First-principles data

According to PBEsol ΔSCF on r²SCAN+rVV10 geometries, a surface Ti atom (bonded to 5 O, and to S of the adsorbate; 1.6 Å below the adsorbate-free surface's top heavy atom) beside intact adsorbed HexSH on TiO$_2$(001) (anatase, hydroxylated, terminal OH at 4.7 nm⁻²) (adsorption density 0.78 nm⁻²) (remark: its lab check passed, but had no case like this; the real surface's full reconstruction is left out; less sure for a transition metal in a compound) has a core-level Ti 2p3/2 binding-energy shift (relative to the substrate's own line) of -0.14 eV.